Simulation summary

NdIr3B2 [P6/mmm]; r2SCAN; N(EF) with SOC 0.39 per eV per atom